TaZrC2 (space group P4/mmm, tetragonal) was studied in GGA-PBE, where its DOS near EF (about ±0.2 eV) equals 0.287 states/eV per atom and its mean carrier speed at the Fermi energy equals 7.471 10⁵ m/s. WZr3HfC5 (space group R3m, rhombohedral) (-3% uniaxial strain along [11-20]) was studied in GGA-PBEsol, where its DOS near EF (about ±0.2 eV) equals 0.231 states/eV per atom, its E_strained − E_unstrained equals 15.81 meV per atom and its σ_uniaxial (tensile > 0) equals -14.21 GPa. Within GGA-PBEsol, NbTiSiGe (space group Pmmm, orthorhombic) (+3% uniaxial strain along [001], other dimensions held) is found to have a DOS near EF (about ±0.2 eV) of 0.588 states/eV per atom, an E_strained − E_unstrained of 10.69 meV per atom and a σ_uniaxial (tensile > 0) of 7.238 GPa. Within revPBE, SnIn (space group C2/m) (on the lattice of AgIn) is found to have a DOS near EF (about ±0.2 eV) of 0.467 states/eV per atom.